First-principles data

Compound; Symmetry; Method; Result
Mg2Rh2As; P4/mbm, #127; r2SCAN meta-GGA; mean interband ε″ (800–2500 nm) 22
Rb4Np3O10; I4/mmm; HSE06 hybrid DFT; calculated single-spin-channel band gap 3.52 eV
K4VP2S9; Pna2_1, #33; r2SCAN+rVV10; "3p-projected electron count per K site in the occupied bands 6.0; barycentre of the filled part of the K 3p band referenced to the valence band edge Ev -13.07 eV; 3d-projected electron count per V site in the occupied bands 3.7; barycentre of the filled part of the V 3d band referenced to the valence band edge Ev -2.16 eV; 3p-projected electron count per P site in the occupied bands 2.8; 3p-projected electron count per S site in the occupied bands 4.7"
CaTi2Rh3; P4/mmm; r2SCAN meta-GGA; "Ca 3d projected DOS at the Fermi level (states/eV per Ca atom) 0.41; Ti 3d projected DOS at the Fermi level (states/eV per Ti atom) 0.75; Rh 4d projected DOS at the Fermi level (states/eV per Rh atom) 0.40"